Simulation summary

Compound  System  Method  Remark  Magnitude of the vacuum potential step across the slab [eV]  IE shift vs. bare film (from bulk Ev, avg. of both faces) [eV]
free-standing Hf₀.₅Zr₀.₅O₂ slab (parent phase: tetragonal P42/nmc, orientation: (101), cation layers: 2)  indexed on a 3.6 × 3.6 × 5.2 Å cell, Hf and Zr in alternate planes, with 4 H2O taken up on each face per 45 Å² cell  HSE06 on r2SCAN+rVV10 geometries  not checked against measurements; sensitive to the arrangement of H  0.03  -1.68